| formula | case | functional | remark | energy relative to the start at s = 5.31 Å [meV per 5-atom cell] |
|---|---|---|---|---|
| In$_{2}$S$_{3}$ (monolayer, structure type α-In$_{2}$Se$_{3}$) | at -2% biaxial strain, uniform polarization reversal at fixed lattice, starting with the fourfold metal below and sixfold above, s is the path length over all atoms | r²SCAN+rVV10 | not checked against measurements | 0 |